First-principles data

* monoclinic MoSmO4Cl(0 0 1) (C2/m, #12): RPBE adsorption energy of H by RPBE 0.80 eV
* cubic Fe13Ge3(1 0 0) (Pm-3m, #221): RPBE adsorption energy of H by RPBE -0.31 eV, adsorption energy of N by RPBE -0.97 eV, adsorption energy of H less that of N by RPBE 0.658 eV
* orthorhombic TiZr2N3 (Immm, #71): RPBE adsorption energy of H by RPBE 0.037 eV
* monoclinic Sn2Li2S3(0 0 1) (C2/m, #12): RPBE adsorption energy of H by RPBE 1.11 eV
* tetragonal InMg2CuSe4(1 0 2) (I-42m, #121): RPBE adsorption energy of H by RPBE 0.56 eV
* cubic Hf3PSe3(1 0 0) (I4132, #214): RPBE adsorption energy of H by RPBE 0.32 eV
* stannite CdAg2GeSe4(0 0 1): RPBE (remark: relaxed again to a volume 10% larger than its try's) adsorption energy of H by RPBE 0.88 eV
* orthorhombic Cu5Ni5Y2(0 0 1) (Pmmm, #47): RPBE adsorption energy of H by RPBE -0.59 eV
* tetragonal In6Ni4Dy(1 1 0) (I-42m, #121): RPBE adsorption energy of H by RPBE -0.54 eV, adsorption energy of OH by RPBE -1.03 eV, adsorption energy of H less that of OH by RPBE 0.49 eV
* monoclinic NiNb2Si2(3 1 -1) (C2/m, #12): RPBE adsorption energy of H by RPBE -1.14 eV
* tetragonal IrRu2B2(2 0 1) (P4/mbm, #127): RPBE adsorption energy of H by RPBE -0.32 eV, adsorption energy of S by RPBE -1.44 eV, adsorption energy of H less that of S by RPBE 1.12 eV
* tetragonal Ni2ScAs2(0 0 1) (P4/nmm, #129): RPBE adsorption energy of H by RPBE -0.38 eV, adsorption energy of Cl by RPBE -0.88 eV, adsorption energy of H less that of Cl by RPBE 0.51 eV
* InHf4N3 (P63/mmc), (0001) surface: RPBE adsorption energy of H by RPBE -1.16 eV, adsorption energy of N by RPBE -2.42 eV, adsorption energy of H less that of N by RPBE 1.254 eV
* Th4Si3S (Cmmm): RPBE adsorption energy of H by RPBE -0.11 eV, adsorption energy of O by RPBE -1.54 eV, adsorption energy of H less that of O by RPBE 1.43 eV
* rhombohedral Ga6Fe6Mn(11-20) (R-3m, #166): RPBE adsorption energy of H by RPBE -0.36 eV, adsorption energy of OH by RPBE -0.07 eV, adsorption energy of H less that of OH by RPBE -0.29 eV
* tau7-Al3Fe2Si3(0 1 0): RPBE adsorption energy of H by RPBE -0.23 eV, adsorption energy of CH3 by RPBE 0.54 eV, adsorption energy of H less that of CH3 by RPBE -0.77 eV